DFT results

magnesium tungsten oxide (MgWO4) (I41/a, #88) / PET-MAD-S 1.6 (machine-learned potential) (remark: doubtful: the cell is unstable against strain in DFT) / elastic modulus C11: 152.8 GPa / elastic modulus C12: 160.1 GPa / elastic modulus C13: 72.73 GPa / elastic modulus C33: 114.3 GPa / elastic modulus C44: 8.26 GPa
PbSiAs2 (I-42d, #122) / LDA (remark: doubtful: the cell is unstable against strain in DFT) / elastic modulus C11: 119.2 GPa / elastic modulus C12: 64.84 GPa / elastic modulus C13: 42.02 GPa / elastic modulus C33: 43.41 GPa / elastic modulus C44: 16.99 GPa
Ga2AlNSb2 (P3m1, #156) / PET-OMat-S (machine-learned potential) (remark: doubtful: the cell is unstable against strain in DFT) / elastic modulus C11: 10.19 GPa / elastic modulus C12: 90.65 GPa / elastic modulus C13: 37.30 GPa / elastic modulus C33: 107.7 GPa / elastic modulus C44: 10.43 GPa
ZrMo2Se8 (P-3m1, #164) / rVV10 (remark: doubtful: the cell is unstable against strain in DFT) / elastic modulus C11: 9.65 GPa / elastic modulus C12: 98.01 GPa / elastic modulus C13: 19.08 GPa / elastic modulus C33: 23.98 GPa / elastic modulus C44: -30.38 GPa
Mn3Al2Sn (P-3m1, #164) / MACE-MPA-0 (machine-learned potential) / elastic modulus C11: 156.2 GPa / elastic modulus C12: 69.93 GPa / elastic modulus C13: 45.33 GPa / elastic modulus C33: 157.2 GPa / elastic modulus C44: 11.52 GPa
NaLi2SeCl (I4mm) / PBEsol (remark: doubtful: the cell is unstable against strain in DFT) / elastic modulus C11: 47.87 GPa / elastic modulus C12: 0.55 GPa / elastic modulus C13: -0.39 GPa / elastic modulus C33: 11.55 GPa / elastic modulus C44: -6.64 GPa
NiSnP (F-43m) / LDA (remark: doubtful: the cell is unstable against strain in DFT) / elastic modulus C11: 172.4 GPa / elastic modulus C12: 101.8 GPa / elastic modulus C44: -20.78 GPa
Sc2CS (I-42d, #122) / PET-OMat-S+D3(BJ) (machine-learned potential) (remark: doubtful: the cell is unstable against strain in DFT) / elastic modulus C11: 243.8 GPa / elastic modulus C12: 82.18 GPa / elastic modulus C13: 55.28 GPa / elastic modulus C33: 73.76 GPa / elastic modulus C44: 20.82 GPa
Ti3SeO5 (P31m) / rVV10 (remark: doubtful: the cell is unstable against strain in DFT) / elastic modulus C11: 113.4 GPa / elastic modulus C12: 187.3 GPa / elastic modulus C13: 6.19 GPa / elastic modulus C33: 27.58 GPa / elastic modulus C44: -7.93 GPa
BaLaRuO4 (I4mm, #107) / MACE-MPA-0 (machine-learned potential) (remark: doubtful: the cell is unstable against strain in DFT) / elastic modulus C11: 181.1 GPa / elastic modulus C12: 106.5 GPa / elastic modulus C13: 104.7 GPa / elastic modulus C33: 130.9 GPa / elastic modulus C44: -20.29 GPa
MgTe (P42/mnm) / PBEsol (remark: doubtful: the cell is unstable against strain in DFT) / elastic modulus C11: 25.48 GPa / elastic modulus C12: 36.65 GPa / elastic modulus C13: 29.51 GPa / elastic modulus C33: 58.54 GPa / elastic modulus C44: 9.30 GPa
KHSe (R3m, #160) / PET-OMAD-S (machine-learned potential) / elastic modulus C11: 21.74 GPa / elastic modulus C12: 14.13 GPa / elastic modulus C13: 9.76 GPa / elastic modulus C33: 17.50 GPa / elastic modulus C44: 6.64 GPa